Formula; Symmetry; System; Method; Remark; Result
PtPd3P; C2/m; +1% biaxial strain in the (001) plane; r²SCAN; -; "unit cell dimension a 7.884 Å; b-axis length 7.947 Å; lattice parameter c 5.277 Å; volumetric mass density 11.82 g/cm^3; average nearest-neighbor distance ⟨dNN⟩ 2.394 Å; d_min(Pt–first shell) 2.393 Å"
TiSiC2; P63mc; -; GGA-PBEsol; -; Debye temperature (elastic) 679.0 K
MnS; P63mc, no. 186; fixed MgS cell; HSE12s; -; calculated energy band gap 2.49 eV
RuIn3; P42/mnm, no. 136; ε_[100] = -0.8%, uniaxial; MACE-MPA-0 (machine-learned potential); -; "strain energy 0.533 meV atom⁻¹; uniaxial stress (+ tensile, − compressive) -0.932 GPa"
AgAuZnGeTe4; I-4, no. 82; -; GGA-PBEsol; -; electronic DOS in a window of about ±0.2 eV centered on the Fermi energy 0.166 states/eV per atom
Na3PS4; Pmn21; -; PBEsol+D3(BJ); doubtful: it includes the strain energy of another functional's geometry; formation energy -0.94 eV/atom
MoV2N; P4/nmm, no. 129; -; PET-OMat-S (machine-learned potential); without LO-TO splitting; ω_max(Γ) 551 cm-1
Mg2Nb2O7; C2/m, no. 12; -; SOGGA; -; "optical absorption threshold at 10 per micron 4.013 eV; reflectivity at 589 nm 13.35 %; refractive index n (λ = 589 nm) 2.152; k (589 nm) 0.000; refractive index n (λ = 193 nm) 2.450; k (193 nm) 0.803"
Pt9AlSn2; P4/mmm, no. 123; -; MACE-MPA-0 (machine-learned potential); -; lowest zone-center optical phonon frequency (negative if imaginary) 47.62 cm-1
Y2C electride; R-3m; -; GGA-PBEsol; -; "electronic DOS in a window of about ±0.2 eV centered on the Fermi energy 0.932 states/eV per atom; average electron speed at the Fermi level 2.296 10⁵ m/s"
PbHgTe2; Amm2, no. 38; -; HSE; doubtful: it includes the strain energy of another functional's geometry; formation energy -0.15 eV/atom
Ag2Co2PtAl5; C2/m, no. 12; -; GGA-PBEsol; doubtful; unit cell dimension a 13.11 Å
InAl3BAs5; R3m, no. 160; +2.25% [11-20]/[1-100] shear strain; MACE-MPA-0 (machine-learned potential); -; "strain energy 1.111 meV atom⁻¹; shear component of the stress tensor 0.694 GPa"
C16H24Cl2N2O4; P-1, no. 2; -; r2SCAN+D3(BJ)-ATM; -; calculated Eg (direct) 1.836 eV
In8Pb2AsP3; Pm, no. 6; -; GGA-PBEsol; -; Debye temperature (elastic) 219.9 K
Nb2MoReSe8; P3m1, no. 156; under biaxial strain of -3% in the (0001) plane, other dimensions fixed; HSE; -; electronic DOS in a window of about ±0.4 eV centered on the Fermi energy 0.458 states/eV per atom
AgSbF4; Pmn21; -; AM05; -; electron band mass 0.60 m_e
Mo2Co; I4/mcm, no. 140; ε_[110] = -0.75%, uniaxial; HSEsol; -; calculated energy band gap 0.00 eV
InBi4Se7; P-3m1, no. 164; -; vdW-DF3-opt1; doubtful: it includes the strain energy of another functional's geometry; formation energy -0.38 eV/atom
FeCoAl4O8; F-43m, no. 216; -; PBEsol+SOC; not the ground state; "electronic DOS in a window of about ±0.4 eV centered on the Fermi energy 0.376 states/eV per atom; maximum spin magnetic moment on a single atom 3.523 μ_B; maximum absolute local orbital moment 0.182 μ_B"
MnCoNbSi2; I-4m2, no. 119; -; r²SCAN; "not the ground state; doubtful"; formation energy -0.38 eV/atom
α-Y2Si2O7; -; ε_[001] = -1%, uniaxial; GGA-PBEsol; -; calculated Eg (direct) 4.899 eV
CoPSe; P213, no. 198; -; GGA-PBEsol; -; formation energy -0.55 eV/atom
NaAlSe2; I-42d; +1.6% uniaxial strain along [110]; HSE; -; electron band mass 0.23 m_e